DFT results

decomposition of surface-bound Al(CH3)I2 to surface-bound Al(CH3)I and iodine adatom on Mo(110) by harmonic transition-state theory on rev-vdW-DF2 (remark: this method missed its lab check on barriers; an adsorbate has partly split; a pose with a barely broken bond is lower; the path may not begin at the reactant's pose) → 300 °C reverse rate constant per site at unit coverages, log10(k/s⁻¹) -17.5
dissociation of adsorbed SiCl4 into adsorbed SiCl3 and Cl on Si/Ti-terminated C54 TiSi2(131) (a < b < c setting) by harmonic transition-state theory on RPBE//rev-vdW-DF2 → 300 °C reverse rate constant per site at unit coverages, log10(k/s⁻¹) -8.3, log10 of the reaction probability per gas-surface collision at 300 °C -6.3
the reaction CO2* → CO* + O* on Si-terminated tetragonal MoSi2(112) precovered with 12.1 O per nm², 1.24 nm² cell by harmonic transition-state theory on r2SCAN+rVV10//rev-vdW-DF2 (remark: the same calculation in rev-vdW-DF2 missed its lab check on clean surfaces' barriers; the surface itself rearranges; the layer rearranges into a higher form than its reference, and a lower one may exist; the layer has a lower arrangement that the search missed; the barrier may be too high, as the path starts above the reactants' lowest state; may include a further rebuilding of the surface) → 300 °C reverse rate constant per site at unit coverages, log10(k/s⁻¹) -2.3